Calculated properties

PBEsol gives Ta on the U site (Ta_U) in Cs2UBr6 (cesium uranium bromide) (No. 225) (1/4 substitution) (remark: doubtful) an energy of substitution of 1.81 eV. optB88-vdW predicts that Ge on the Sn site (Ge_Sn) in LaIr2SnSb (lanthanum iridium tin antimonide) (No. 67) (1/6 substitution) (remark: doubtful: it includes the strain energy of another functional's geometry) has an energy of substitution of -0.44 eV. r2SCAN gives Ag on the Sr site (Ag_Sr) in Sr2CuO3 (strontium copper oxide) (No. 71) (1/10 substitution) an energy of substitution of 5.64 eV. PBEsol gives Hf on the Zr site (Hf_Zr) (4-fold site) in ordered Zr0.75Ti0.25O2 (No. 42) (1/6 substitution) (remark: doubtful: it relaxed to a cell whose proportions differ from the given one's by over 8%) an energy of substitution of -0.29 eV. r2SCAN gives substitutional Nb (Nb_Si) (site 2 of 3) in open-framework Si (Si24) (No. 63) (1/36 substitution) an energy of substitution of 2.87 eV. HSE06 predicts that Nb on the Mo site (Nb_Mo) (8-fold site) in TaMo4 intermetallic (No. 139) (1/20 substitution) (remark: doubtful: it includes the strain energy of another functional's geometry) has an energy of substitution of -0.34 eV. PBEsol predicts that Cu on the Cr site (Cu_Cr) in Fr2CrSe2 (francium chromium selenide) (No. 72) (1/6 substitution) has an energy of substitution of -0.64 eV. r2SCAN predicts that Co on the Ir site (Co_Ir) (site 2 of 2) in TaIr intermetallic (No. 51) (1/12 substitution) has an energy of substitution of 1.40 eV. r2SCAN gives Ge substituting for Cu in CuAl2O4 (Fddd) (1 in 4) (remark: doubtful: the cells may differ in a second way, such as a distortion that only some of them made, so their differences needn't come from the stated change) an energy of substitution of -1.94 eV. MACE-MPA-0+D3(BJ) (machine-learned potential) predicts that Sb substituting for As in TeAsI (C2/m) (1 in 12) has an energy of substitution of -0.35 eV. r2SCAN gives Zr substituting for In (site 2 of 2) in InSb-IV (Cmcm) (1 in 12) (remark: doubtful: it includes the strain energy of another functional's geometry) an energy of substitution of -0.62 eV. MS-B86bl gives Ga on the Zn site (Ga_Zn) in CaCu2Zn2 intermetallic (No. 139) (1/10 substitution) (remark: doubtful: it includes the strain energy of another functional's geometry) an energy of substitution of -0.46 eV. PBEsol predicts that Ta substituting for Mg in MgC2 (P42/mnm) (1 in 16) has an energy of substitution of 1.17 eV. r2SCAN+rVV10 predicts that C on the N site (C_N) (site 5 of 6) in Zn3Al2Zr3N8 (zinc aluminum zirconium nitride) (No. 8) (1/16 substitution) has an energy of substitution of 3.65 eV. MACE-MPA-0 (machine-learned potential) predicts that K on the Ba site (K_Ba) in Ba2CuN2 (barium copper nitride) (No. 139) (1/10 substitution) has an energy of substitution of 2.21 eV. r2SCAN+D3(BJ)-ATM predicts that Sb substituting for Ti in MgTiF6 (R-3) (1 in 4) (remark: doubtful: it includes the strain energy of another functional's geometry) has an energy of substitution of 7.19 eV. HSE06 predicts that Sn on the In site (Sn_In) in ordered PdIn0.5Ga0.5 (No. 123) (1/8 substitution) has an energy of substitution of 0.44 eV. HSE06 gives Be on the Hg site (Be_Hg) in zinc-blende HgSe (1/16 substitution) an energy of substitution of -0.78 eV. r2SCAN predicts that Fe substituting for Sn in Ta2SnO6 (C2/c) (1 in 4) has an energy of substitution of 0.91 eV. r2SCAN gives In on the Ge site (In_Ge) (site 2 of 3) in IrGe4 (iridium germanide) (No. 152) (1/24 substitution) an energy of substitution of 0.25 eV. PET-OMat-S (machine-learned potential) gives Cu on the Nb site (Cu_Nb) in NbTe4 (niobium telluride) (No. 15) (1/6 substitution) an energy of substitution of 2.41 eV. HSE06 gives Au on the Ag site (Au_Ag) (site 2 of 4) in AgVO3 (silver vanadium oxide) (No. 1) (1/8 substitution) (remark: doubtful: it includes the strain energy of another functional's geometry) an energy of substitution of 1.06 eV. PBEsol gives Bi on the Ta site (Bi_Ta) in L21 TaCo2Al (1/8 substitution) an energy of substitution of 2.82 eV. HSE06 gives Sc substituting for Ta in TaW (P4/nmm) (1 in 16) an energy of substitution of 1.42 eV. PBEsol gives Cd on the In site (Cd_In) (13-fold site) in In8GaSn6 intermetallic (No. 148) (1/16 substitution) an energy of substitution of 0.07 eV. r2SCAN predicts that Pb on the Al site (Pb_Al) (site 3 of 4) in ordered Ga0.5Al0.5P (No. 156) (1/16 substitution) has an energy of substitution of 2.88 eV. HSE06 gives Sn substituting for Tl in Li3Tl (Fm-3m) (1 in 8) an energy of substitution of -0.69 eV. PBEsol gives Sr on the La site (Sr_La) in LaRhP (lanthanum rhodium phosphide) (No. 109) (1/10 substitution) an energy of substitution of 1.09 eV. MACE-MPA-0 (machine-learned potential) gives Ge substituting for Sb in Ca3InNSb2 (Immm) (1 in 10) an energy of substitution of 1.30 eV. PBEsol predicts that Zn substituting for Ga (site 1 of 3) in In2Ga5Sb7 (I-4m2) (1 in 10) has an energy of substitution of 0.40 eV. r2SCAN gives Na on the Mo site (Na_Mo) in β-MoB2 (No. 166) (1/8 substitution) an energy of substitution of 3.42 eV. BLYP predicts that Sb on the P site (Sb_P) in ordered Ga0.2Al0.8P0.8As0.2 (No. 82) (1/16 substitution) (remark: doubtful: it includes the strain energy of another functional's geometry) has an energy of substitution of 1.31 eV.